Simulation summary

Rh₂S₃ [R-3c, #167] was studied in r2SCAN, where its vibrational contribution to the free energy at 50 K equals 51 meV per atom, its vibrational contribution to the free energy at 100 K equals 49 meV per atom, its vibrational contribution to the free energy at 200 K equals 39 meV per atom, its vibrational contribution to the free energy at 298 K equals 21 meV per atom, its vibrational contribution to the free energy at 600 K equals -76 meV per atom and its vibrational contribution to the free energy at 1000 K equals -262 meV per atom.
Ag₃GeF₇ [Cm, #8] was studied in r2SCAN, where its vibrational contribution to the free energy at 50 K equals 44 meV per atom, its vibrational contribution to the free energy at 100 K equals 38 meV per atom, its vibrational contribution to the free energy at 200 K equals 19 meV per atom, its vibrational contribution to the free energy at 298 K equals -10 meV per atom, its vibrational contribution to the free energy at 600 K equals -139 meV per atom and its vibrational contribution to the free energy at 1000 K equals -367 meV per atom.
Within r2SCAN, half-Heusler HfPdSn is found to have a vibrational contribution to the free energy at 50 K of 26 meV per atom, a vibrational contribution to the free energy at 100 K of 21 meV per atom, a vibrational contribution to the free energy at 200 K of 0.0 meV per atom, a vibrational contribution to the free energy at 298 K of -33 meV per atom, a vibrational contribution to the free energy at 600 K of -177 meV per atom and a vibrational contribution to the free energy at 1000 K of -427 meV per atom.
Li7UO6 [R3] was studied in r²SCAN+U, where its vibrational contribution to the free energy at 50 K equals 72 meV per atom, its vibrational contribution to the free energy at 100 K equals 71 meV per atom, its vibrational contribution to the free energy at 200 K equals 64 meV per atom, its vibrational contribution to the free energy at 298 K equals 51 meV per atom, its vibrational contribution to the free energy at 600 K equals -24 meV per atom and its vibrational contribution to the free energy at 1000 K equals -178 meV per atom.
Within r²SCAN+rVV10, cotunnite-type PbBr₂ is found to have a vibrational contribution to the free energy at 50 K of 13 meV per atom, a vibrational contribution to the free energy at 100 K of 3 meV per atom, a vibrational contribution to the free energy at 200 K of -33 meV per atom, a vibrational contribution to the free energy at 298 K of -81 meV per atom, a vibrational contribution to the free energy at 600 K of -272 meV per atom and a vibrational contribution to the free energy at 1000 K of -587 meV per atom.
half-Heusler ScPdSb was studied in r2SCAN, where its vibrational contribution to the free energy at 50 K equals 29 meV per atom, its vibrational contribution to the free energy at 100 K equals 25 meV per atom, its vibrational contribution to the free energy at 200 K equals 6 meV per atom, its vibrational contribution to the free energy at 298 K equals -24 meV per atom, its vibrational contribution to the free energy at 600 K equals -160 meV per atom and its vibrational contribution to the free energy at 1000 K equals -400 meV per atom.
Within r2SCAN, La3Al5O12 [Ia-3d] is found to have a vibrational contribution to the free energy at 50 K of 75 meV per atom, a vibrational contribution to the free energy at 100 K of 74 meV per atom, a vibrational contribution to the free energy at 200 K of 67 meV per atom, a vibrational contribution to the free energy at 298 K of 54 meV per atom, a vibrational contribution to the free energy at 600 K of -20 meV per atom and a vibrational contribution to the free energy at 1000 K of -174 meV per atom.
Within r2SCAN, Ba₂Y₃Si₂O₈F₅ [Pba2, #32] is found to have a vibrational contribution to the free energy at 50 K of 65 meV per atom, a vibrational contribution to the free energy at 100 K of 63 meV per atom, a vibrational contribution to the free energy at 200 K of 52 meV per atom, a vibrational contribution to the free energy at 298 K of 33 meV per atom, a vibrational contribution to the free energy at 600 K of -61 meV per atom and a vibrational contribution to the free energy at 1000 K of -241 meV per atom.
BaNd₂MnS₅ [I4/mcm, #140] was studied in r2SCAN, where its vibrational contribution to the free energy at 50 K equals 31 meV per atom, its vibrational contribution to the free energy at 100 K equals 26 meV per atom, its vibrational contribution to the free energy at 200 K equals 5 meV per atom, its vibrational contribution to the free energy at 298 K equals -26 meV per atom, its vibrational contribution to the free energy at 600 K equals -165 meV per atom and its vibrational contribution to the free energy at 1000 K equals -408 meV per atom.
Within r2SCAN, schafarzikite-type MgSb₂O₄ is found to have a vibrational contribution to the free energy at 50 K of 63 meV per atom, a vibrational contribution to the free energy at 100 K of 60 meV per atom, a vibrational contribution to the free energy at 200 K of 49 meV per atom, a vibrational contribution to the free energy at 298 K of 31 meV per atom, a vibrational contribution to the free energy at 600 K of -64 meV per atom and a vibrational contribution to the free energy at 1000 K of -244 meV per atom.
PrPS [Pnma, #62] was studied in r2SCAN, where its vibrational contribution to the free energy at 50 K equals 38 meV per atom, its vibrational contribution to the free energy at 100 K equals 35 meV per atom, its vibrational contribution to the free energy at 200 K equals 20 meV per atom, its vibrational contribution to the free energy at 298 K equals -6 meV per atom, its vibrational contribution to the free energy at 600 K equals -126 meV per atom and its vibrational contribution to the free energy at 1000 K equals -344 meV per atom.
Within r²SCAN+rVV10, BSeF [R3m, #160] is found to have a vibrational contribution to the free energy at 50 K of 73 meV per atom, a vibrational contribution to the free energy at 100 K of 70 meV per atom, a vibrational contribution to the free energy at 200 K of 58 meV per atom, a vibrational contribution to the free energy at 298 K of 39 meV per atom, a vibrational contribution to the free energy at 600 K of -55 meV per atom and a vibrational contribution to the free energy at 1000 K of -234 meV per atom.
Within r2SCAN, YO [R-3m, #166] is found to have a vibrational contribution to the free energy at 50 K of 50 meV per atom, a vibrational contribution to the free energy at 100 K of 47 meV per atom, a vibrational contribution to the free energy at 200 K of 35 meV per atom, a vibrational contribution to the free energy at 298 K of 14 meV per atom, a vibrational contribution to the free energy at 600 K of -89 meV per atom and a vibrational contribution to the free energy at 1000 K of -284 meV per atom.
MgSnP2 [I-42d] was studied in r2SCAN, where its vibrational contribution to the free energy at 50 K equals 43 meV per atom, its vibrational contribution to the free energy at 100 K equals 40 meV per atom, its vibrational contribution to the free energy at 200 K equals 25 meV per atom, its vibrational contribution to the free energy at 298 K equals 1 meV per atom, its vibrational contribution to the free energy at 600 K equals -114 meV per atom and its vibrational contribution to the free energy at 1000 K equals -325 meV per atom.
Within r2SCAN, Cu3Mo2O8(OH)2 [P-1] is found to have a vibrational contribution to the free energy at 50 K of 97 meV per atom, a vibrational contribution to the free energy at 100 K of 95 meV per atom, a vibrational contribution to the free energy at 200 K of 85 meV per atom, a vibrational contribution to the free energy at 298 K of 68 meV per atom, a vibrational contribution to the free energy at 600 K of -17 meV per atom and a vibrational contribution to the free energy at 1000 K of -181 meV per atom.
Within r2SCAN, (H₃O)LiSO₄ [Pna2₁, #33] is found to have a vibrational contribution to the free energy at 50 K of 155 meV per atom, a vibrational contribution to the free energy at 100 K of 154 meV per atom, a vibrational contribution to the free energy at 200 K of 148 meV per atom, a vibrational contribution to the free energy at 298 K of 136 meV per atom, a vibrational contribution to the free energy at 600 K of 76 meV per atom and a vibrational contribution to the free energy at 1000 K of -46 meV per atom.
Within r2SCAN, kieserite-type MgSeO₄·H₂O is found to have a vibrational contribution to the free energy at 50 K of 131 meV per atom, a vibrational contribution to the free energy at 100 K of 130 meV per atom, a vibrational contribution to the free energy at 200 K of 123 meV per atom, a vibrational contribution to the free energy at 298 K of 110 meV per atom, a vibrational contribution to the free energy at 600 K of 42 meV per atom and a vibrational contribution to the free energy at 1000 K of -96 meV per atom.
BaSn [Cmcm] was studied in r2SCAN, where its vibrational contribution to the free energy at 50 K equals 14 meV per atom, its vibrational contribution to the free energy at 100 K equals 5 meV per atom, its vibrational contribution to the free energy at 200 K equals -29 meV per atom, its vibrational contribution to the free energy at 298 K equals -75 meV per atom, its vibrational contribution to the free energy at 600 K equals -260 meV per atom and its vibrational contribution to the free energy at 1000 K equals -565 meV per atom.
Within r2SCAN, SrBi2O3(TeO3) [R3] is found to have a vibrational contribution to the free energy at 50 K of 47 meV per atom, a vibrational contribution to the free energy at 100 K of 43 meV per atom, a vibrational contribution to the free energy at 200 K of 27 meV per atom, a vibrational contribution to the free energy at 298 K of 1 meV per atom, a vibrational contribution to the free energy at 600 K of -118 meV per atom and a vibrational contribution to the free energy at 1000 K of -332 meV per atom.
Within r²SCAN+U, Nb₂MoO₆ [P2/c, #13] is found to have a vibrational contribution to the free energy at 50 K of 68 meV per atom, a vibrational contribution to the free energy at 100 K of 67 meV per atom, a vibrational contribution to the free energy at 200 K of 59 meV per atom, a vibrational contribution to the free energy at 298 K of 45 meV per atom, a vibrational contribution to the free energy at 600 K of -37 meV per atom and a vibrational contribution to the free energy at 1000 K of -199 meV per atom.
CuPtGaO₄ [Imma, #74] was studied in r2SCAN, where its vibrational contribution to the free energy at 50 K equals 65 meV per atom, its vibrational contribution to the free energy at 100 K equals 63 meV per atom, its vibrational contribution to the free energy at 200 K equals 54 meV per atom, its vibrational contribution to the free energy at 298 K equals 37 meV per atom, its vibrational contribution to the free energy at 600 K equals -51 meV per atom and its vibrational contribution to the free energy at 1000 K equals -223 meV per atom.
AlSbO₄ [I4₁md, #109] was studied in r2SCAN, where its vibrational contribution to the free energy at 50 K equals 84 meV per atom, its vibrational contribution to the free energy at 100 K equals 83 meV per atom, its vibrational contribution to the free energy at 200 K equals 79 meV per atom, its vibrational contribution to the free energy at 298 K equals 68 meV per atom, its vibrational contribution to the free energy at 600 K equals 2 meV per atom and its vibrational contribution to the free energy at 1000 K equals -137 meV per atom.
Sr₃BCNCl₂ [Pnma, #62] was studied in r2SCAN, where its vibrational contribution to the free energy at 50 K equals 55 meV per atom, its vibrational contribution to the free energy at 100 K equals 51 meV per atom, its vibrational contribution to the free energy at 200 K equals 35 meV per atom, its vibrational contribution to the free energy at 298 K equals 9 meV per atom, its vibrational contribution to the free energy at 600 K equals -108 meV per atom and its vibrational contribution to the free energy at 1000 K equals -319 meV per atom.
Within r2SCAN, BaAl₂(P₂O₇)₂ [P-1, #2] is found to have a vibrational contribution to the free energy at 50 K of 99 meV per atom, a vibrational contribution to the free energy at 100 K of 98 meV per atom, a vibrational contribution to the free energy at 200 K of 92 meV per atom, a vibrational contribution to the free energy at 298 K of 80 meV per atom, a vibrational contribution to the free energy at 600 K of 15 meV per atom and a vibrational contribution to the free energy at 1000 K of -123 meV per atom.
W₂NCl₈ [P-1, #2] was studied in r²SCAN+U+rVV10, where its vibrational contribution to the free energy at 50 K equals 38 meV per atom, its vibrational contribution to the free energy at 100 K equals 34 meV per atom, its vibrational contribution to the free energy at 200 K equals 15 meV per atom, its vibrational contribution to the free energy at 298 K equals -15 meV per atom, its vibrational contribution to the free energy at 600 K equals -145 meV per atom and its vibrational contribution to the free energy at 1000 K equals -376 meV per atom.
Within r²SCAN+rVV10, C₂H₆AlBr₃Te [Pbcm, #57] is found to have a vibrational contribution to the free energy at 50 K of 164 meV per atom, a vibrational contribution to the free energy at 100 K of 160 meV per atom, a vibrational contribution to the free energy at 200 K of 145 meV per atom, a vibrational contribution to the free energy at 298 K of 124 meV per atom, a vibrational contribution to the free energy at 600 K of 31 meV per atom and a vibrational contribution to the free energy at 1000 K of -134 meV per atom.
Within r²SCAN+rVV10, CsCd₄P₃ [P4/mmm, #123] is found to have a vibrational contribution to the free energy at 50 K of 23 meV per atom, a vibrational contribution to the free energy at 100 K of 16 meV per atom, a vibrational contribution to the free energy at 200 K of -11 meV per atom, a vibrational contribution to the free energy at 298 K of -49 meV per atom, a vibrational contribution to the free energy at 600 K of -210 meV per atom and a vibrational contribution to the free energy at 1000 K of -483 meV per atom.
Mg₈Rh₄B [Fd-3m, #227] was studied in r2SCAN, where its vibrational contribution to the free energy at 50 K equals 39 meV per atom, its vibrational contribution to the free energy at 100 K equals 36 meV per atom, its vibrational contribution to the free energy at 200 K equals 20 meV per atom, its vibrational contribution to the free energy at 298 K equals -6 meV per atom, its vibrational contribution to the free energy at 600 K equals -127 meV per atom and its vibrational contribution to the free energy at 1000 K equals -345 meV per atom.
Ho₃GaS₆ [Cmc2₁, #36] was studied in r2SCAN, where its vibrational contribution to the free energy at 50 K equals 36 meV per atom, its vibrational contribution to the free energy at 100 K equals 33 meV per atom, its vibrational contribution to the free energy at 200 K equals 16 meV per atom, its vibrational contribution to the free energy at 298 K equals -12 meV per atom, its vibrational contribution to the free energy at 600 K equals -137 meV per atom and its vibrational contribution to the free energy at 1000 K equals -363 meV per atom.
Within r2SCAN, Mg₂CoCr₃S₈ [R-3m, #166] is found to have a vibrational contribution to the free energy at 50 K of 48 meV per atom, a vibrational contribution to the free energy at 100 K of 47 meV per atom, a vibrational contribution to the free energy at 200 K of 37 meV per atom, a vibrational contribution to the free energy at 298 K of 17 meV per atom, a vibrational contribution to the free energy at 600 K of -82 meV per atom and a vibrational contribution to the free energy at 1000 K of -272 meV per atom.
V₄SiSe₈ [F-43m, #216] was studied in r2SCAN, where its vibrational contribution to the free energy at 50 K equals 34 meV per atom, its vibrational contribution to the free energy at 100 K equals 31 meV per atom, its vibrational contribution to the free energy at 200 K equals 14 meV per atom, its vibrational contribution to the free energy at 298 K equals -14 meV per atom, its vibrational contribution to the free energy at 600 K equals -142 meV per atom and its vibrational contribution to the free energy at 1000 K equals -370 meV per atom.
Within r2SCAN, TlV₃O₈ [P2₁/m, #11] is found to have a vibrational contribution to the free energy at 50 K of 72 meV per atom, a vibrational contribution to the free energy at 100 K of 69 meV per atom, a vibrational contribution to the free energy at 200 K of 57 meV per atom, a vibrational contribution to the free energy at 298 K of 38 meV per atom, a vibrational contribution to the free energy at 600 K of -54 meV per atom and a vibrational contribution to the free energy at 1000 K of -231 meV per atom.